DFT-HSE06 run on baddeleyite-type HfO2, (F_i–F_O) defect complex, charge-state-specific ground-state geometry (remark: not checked against measurements) finished: (0/−1) defect level above the top of the valence band = 5.64 eV, dε(0/-1)/dP, referenced to the VBM = 16 meV/GPa, d[EC − ε(0/-1)]/dP = -16 meV/GPa
CCSD(T)//ωB97X-D3(BJ) run on gas-phase dissociative ionization e⁻ + 1,3-C4H6 → CH2CHCHCH + H⁺ + 2 e⁻, parent molecule: 1,3-butadiene finished: thermochemical onset at 0 K = 18.36 eV
r2SCAN+rVV10 run on a free-standing (111) film of 5 cation layers cut from monoclinic (P21/c) Hf0.5Zr0.5O2, Hf and Zr in alternate planes, with 3 H2O taken up on each face per 49 Å² cell (remark: not checked against measurements; sensitive to the arrangement of H) finished: average bond length of OH bonded to 2 cations on the surface with the higher vacuum level = 2.14 Å, average Bader charge q(OH) at sites with 2 nearest-neighbour cations on the face of higher vacuum level = -0.68 e, avg. bond length of H2O bound to 1 cation (higher-E_vac face) = 2.35 Å, average net Bader charge of H2O with 1 cation neighbor at the higher-vacuum-level surface = 0.02 e
DFT-PBEsol run on polar orthorhombic (Pca21) HfO2 with Ce on 6.25% of the cation sites, film orientation (111), biaxial strain +2%, alloy model: one Hf30Ce2O64 SQS, domain state: single, tensor axes: 1 = long axis, 3 = P direction from the fluorite reference (remark: not checked against measurements) finished: elastic stiffness constant C44 = 81 GPa, elastic stiffness constant C55 = 66 GPa, elastic stiffness constant C66 = 108 GPa
DFT (LDA) run on gallium-doped tetragonal Hf0.5Zr0.5O2 (space group P42/nmc) with Ga on 6.25% of its cation sites and compensating vacancies on 1.56% of its O sites, in-plane cell vectors of the polar phase's (001) plane scaled by -1% biaxial strain, own orientation of lowest energy, one special quasi-random Hf15Zr15Ga2O63 cell (remark: the same calculation in r2SCAN+rVV10 missed its lab check; linear only in small fields) finished: mean static dielectric constant at fixed strain = 38.1, strain-clamped static relative permittivity normal to the film, fourfold axis perpendicular to the film normal = 48.7, lowest principal static dielectric constant at constant strain = 19.5, intermediate principal clamped static permittivity ε^S = 46.0, maximum principal static dielectric constant, strain-clamped = 48.8
r2SCAN with semicore states run on amorphous multicomponent oxide with In, Ga and Zn cations in a mole ratio of 1:1:4, O atom (bonded to 1 In, 1 Ga and 2 Zn at 1.84 to 2.24 Å), defect-free, melt-quenched sample 2 (remark: such values missed their lab check; a learned potential made the glass) finished: ¹⁷O QCC (C_Q) = 3.29 MHz
r2SCAN+rVV10 run on MoOCl4 adsorption complex on clean Cu(111), associative (non-dissociative) adsorption at 1.14 nm⁻² (remark: at best metastable, as a reacted form is lower in r2SCAN+rVV10) finished: surface deformation energy = 0.10 eV, deformation energy of the adsorbate = 0.57 eV, E_int between the deformed adsorbate and surface = -3.67 eV, adsorption energy contribution from nonlocal vdW correlation = -0.74 eV, adsorption ΔZPE = 0.00 eV, maximum harmonic frequency of the adsorbate = 1050 cm⁻¹
PBE0-D3(BJ)//ωB97X-D3(BJ) run on the gas-phase abstraction SiH2I2 + H → SiHI2 + H2 finished: ΔH of reaction at 298 K = -70.9 kJ/mol